Calculated properties

the reaction Mo(cyclo[C(CHCH3)CHCHCHCH])* → Mo* + cyclo[C(CHCH3)CHCHCHCH]* on Mo(110); harmonic transition-state theory on RPBE//rev-vdW-DF2 (remark: an adsorbate's ring lies on the surface, and has nearly left its metal); log10 of the forward rate constant in s⁻¹ at 200 °C: 11.8; log10 of the forward rate constant in s⁻¹ at 300 °C: 12.1; log10 of the forward rate constant in s⁻¹ at 400 °C: 12.2
(-111) face of monoclinic-phase HfO2 hydroxylated to 2.3 terminal and 2.3 bridging OH nm⁻² with 2.3 coadsorbed H2O nm⁻², Si atom (in SiH3; bonded to 3 H, and to O of the surface) of the adsorbed product of the step O-H* + SiH3(NiPr2) → O-SiH3* + HNiPr2, adsorbate coverage of 0.76 per nm²; r²SCAN ΔSCF on r²SCAN+rVV10 geometries (remark: not checked against measurements; the product may have lower forms); chemical shift of the silicon 2p3/2 binding energy relative to silicon bound to 3 H and N in SiH3(NiPr2) vapour: -0.30 eV; ΔEIS(Si 2p3/2) vs. Si bonded to 3 H and N in gaseous SiH3(NiPr2): 0.75 eV; screening (final-state) component of the Si 2p3/2 XPS shift relative to Si bonded to 3 H and N in free SiH3(NiPr2) molecules: -1.05 eV
amorphous InGaZnO4 with 6.9 OH per nm², band of the O-H stretch of weakly hydrogen-bonded OH bonded to two Zn (one mode per cell) at the reacting site after the step O-H* + HfCl4 → O-HfCl3* + HCl, 1.2 nm² cell; rev-vdW-DF2 (remark: such values missed their lab check in r2SCAN+rVV10; one small patch, and a learned potential made the glass; the product may have lower forms); harmonic frequency: 3569 cm^-1
AlN(0001) surface precovered with 3/4 ML OH and 1/4 ML H2O atop Al, with 1.0 HF per nm² then adsorbed, lateral cell area of 1.00 nm²; r²SCAN+rVV10 (remark: a rebuilt layer, which a real surface needn't reach; the polar slab has an unscreened field; the starting surface has a lower form); VBM of the upper half of the slab vs. vacuum: -7.18 eV; lowest unoccupied eigenvalue of the upper half of the slab, aligned to the vacuum level: -2.34 eV
Nb at the coincidence boundary between Mo (110) and Ti (0001), lowest-energy site, 1 solute per 1.05 nm², 15:14 coincidence of surface cells, 0.4° rotation, Ti strained 1.4% and -0.6%; r2SCAN meta-GGA (remark: an idealized interface, with no sites tried inside the Ti; the partner has distorted); smallest Nb-Ti spacing around the Nb solute: 2.62 Å; smallest Nb-Mo spacing around the Nb solute: 2.75 Å; Hirshfeld spin moment of the Nb solute: 0.00 μB; site volume of the Nb solute from Voronoi tessellation: 16.4 Å^3
α-cristobalite SiO2(101) with 4.9 single silanols per nm², reaction O-H* + Co(acac)3 → O-Co(acac)2* + Hacac (first ligand exchange), 1.63 nm² cell; r²SCAN+rVV10 (remark: not checked against measurements; a structure isn't fully relaxed); reaction energy from separated reactants to separated products, best site found: -0.04 eV
a-In-Ga-O (cation ratio In:Ga = 1:1), nearest metal to an H on metal at an O vacancy holding two H (charge +2); HSE06 on r²SCAN geometries (remark: such values missed their lab check; a learned potential made the glass; some sites aren't minima in HSE06); average absolute value of e²qQ/h (C_Q) for ⁷¹Ga at 7 such sites occupied by gallium: 19.5 MHz; minimum absolute ⁷¹Ga quadrupolar coupling constant C_Q among 7 sites where that atom is Ga: 10.0 MHz; absolute ⁷¹Ga C_Q (highest of 7 sites where that metal is Ga): 26.6 MHz; 1σ width of the distribution of ⁷¹Ga quadrupolar coupling magnitudes C_Q over 7 sites where that atom is gallium: 6.5 MHz
gaseous NbF4(OtBu), name: (tert-butoxo)tetrafluoroniobium; G0W0@ωB97X-D3(BJ)//ωB97X-D3(BJ) (remark: not checked against measurements); EB of occupied level 25 (numbered from the HOMO, degenerate levels grouped): 36.1 eV
short-circuited W(110)/ZrO2(001)/W(110) capacitor with a polar Pca2_1 film, 8 cation planes thick, bcc W strained to fit the film, abrupt single-domain model, polarization counted from cubic fluorite, with 1/2 F added for each outermost cation at its top interface, at the top electrode; r²SCAN+rVV10 (remark: this method missed its lab check; includes any change in the interface's bonding); change in electron Schottky barrier height on polarization reversal (P away from minus toward the electrode): -0.44 eV; λ_eff of the electrode/film interface: -0.033 Å
ZnO, Cu_Zn-S_O pair, charge +1, spin 1, about Cs symmetry, nucleus: Zn with 4 O at 1.94 to 2.03 Å, 3.03 Å from the atom with the most spin; r²SCAN on HSE06 geometries (remark: another electronic state than HSE06's); quadrupole coupling constant of ⁶⁷Zn: 14.0 MHz; Voronoi spin population of the atom: 0.006 electrons
dissociation step Mo(HBr)(NH2)Br(ad) → Mo(NH2)Br(ad) + HBr(ad) on β-Mo2N(001) with mixed Mo/N termination; harmonic transition-state theory on rev-vdW-DF2 (remark: this method missed its lab check on barriers; the program warned about an electronic state); log10 of the reverse reaction rate per site in s⁻¹ at unit coverages and 300 °C: 10.9
polar orthorhombic HfO2 (space group Pca2_1) with 3.12% of the cations replaced by Si and 3.12% by Ti, σ = 0, one Hf30SiTiO64 SQS supercell, coherent polarization reversal with polar/spacer layer exchange; DFT-LDA (remark: not checked against measurements); energy barrier for polarization reversal: 89.9 meV per formula unit; energy difference between the reversed and initial states at fixed dopant positions: -1.2 meV per formula unit; Psp (half the switching charge along c): 52.1 μC/cm²
RhSi in Pnma, Sn on Si's site, rich limits set by the pure elements or spontaneous vacancies, ignoring other compounds; r2SCAN meta-GGA (remark: not checked against measurements); dissolution energy of Sn from bulk Sn (Rh-rich): -0.31 eV; dissolution energy of Sn from bulk Sn (Si-rich): 1.38 eV
C in Fd-3m, Al on C's site next to interstitial C, charge 0, spin 1/2, about C1 symmetry, nucleus: C with 4 C at 1.48 to 1.60 Å, 2.16 Å from the atom with the most spin; HSE06 hybrid DFT; carbon-13 contact hyperfine coupling: 56.7 MHz; ¹³C anisotropic hyperfine parameter b (A∥ = a + 2b): 5.76 MHz; Voronoi spin population of the atom: 0.043 electrons; spin-up minus spin-down s occupation in the atom's PAW sphere: 0.008 electrons; site-projected net spin of p character (PAW sphere): 0.024 electrons
otherwise bare GaN(11-20), reaction H2O(g) + C2H5* → OH* + C2H6(g) (exchange with a surface group; the molecule's H atom bonds to the surface group's C atom, and the rest of the molecule stays on the surface) at a surface Ga atom, neighbouring N capped by H, 1.14 nm² simulation cell; r²SCAN+rVV10; zero-point correction to Ea from the adsorbed state: -0.16 eV; zero-point correction to ETS, with the separated reactants as the zero of energy: -0.03 eV; ZPE contribution to the adsorption energy of the precursor state before reaction: 0.12 eV; zero-point vibrational energy (ZPVE) correction to the reaction energy between separated reactants and separated products: 0.06 eV
gas-phase dissociative electron attachment e⁻ + SeMe(OSiMe3) → SeMe⁻ + OSiMe3; r²SCAN-D4//ωB97X-D3(BJ) (remark: not checked against measurements); thermodynamic energy threshold E_thr at 0 K: 0.96 eV